First-principles data

With r2SCAN+rVV10, we obtain for Ca6HfO8 [Fm-3m] a mass density of 4.24 g/cm3, an energy relative to the most stable decomposition products of 21 meV per atom and a cohesive energy of 6.25 eV/atom.
With r2SCAN, we obtain for InTaO4 [Cmcm] a mass density of 6.73 g/cm3, an energy relative to the most stable decomposition products of 183 meV per atom and a cohesive energy of 6.07 eV/atom.
Calculations on Hf3C2N [P-3m1] with r2SCAN yield a mass density of 12.99 g/cm3, an energy relative to the most stable decomposition products of 7 meV per atom, a cohesive energy of 7.94 eV/atom and a total density of states (TDOS) at E_F of 0.15 per eV per atom.
With r2SCAN, we obtain for Fe3Co4Si [R-3m] a mass density of 7.98 g/cm3, an energy relative to the most stable decomposition products of 12 meV per atom, a cohesive energy of 5.00 eV/atom and a total density of states (TDOS) at E_F of 0.25 per eV per atom.
With PBEsol, we obtain for Zr4Co2In5 [P2/m] a mass density of 8.11 g/cm3, an energy relative to the most stable decomposition products of -22 meV per atom and a total density of states (TDOS) at E_F of 0.51 per eV per atom.
Calculations on Sn7VO16 [C2] with r2SCANh yield a mass density of 6.86 g/cm3 and an energy relative to the most stable decomposition products of 33 meV per atom.
With r2SCAN, we obtain for Ti3Ga4 [P2/m] a mass density of 6.48 g/cm3, an energy relative to the most stable decomposition products of 9 meV per atom, a cohesive energy of 4.13 eV/atom and a total density of states (TDOS) at E_F of 0.57 per eV per atom.
Calculations on Ba3In2O6 [I4/mmm] with r2SCAN+rVV10 yield a mass density of 6.49 g/cm3, an energy relative to the most stable decomposition products of -20 meV per atom and a cohesive energy of 5.12 eV/atom.
With r2SCAN+rVV10, we obtain for CsTmHgS3 [Cmcm] a mass density of 6.03 g/cm3 and an energy relative to the most stable decomposition products of 21 meV per atom.
Calculations on ZrTi3As4 [P3m1] with r2SCAN yield a mass density of 6.14 g/cm3, an energy relative to the most stable decomposition products of 9 meV per atom, a cohesive energy of 5.02 eV/atom and a total density of states (TDOS) at E_F of 0.44 per eV per atom.
Calculations on As3Se2 [R-3m] with r2SCAN+rVV10 yield a mass density of 5.66 g/cm3, an energy relative to the most stable decomposition products of 70 meV per atom, a cohesive energy of 2.94 eV/atom and a total density of states (TDOS) at E_F of 0.41 per eV per atom.
Calculations on PrMg2Cu9 [P63/mmc] with r2SCAN yield a mass density of 7.21 g/cm3, an energy relative to the most stable decomposition products of -14 meV per atom and a total density of states (TDOS) at E_F of 0.37 per eV per atom.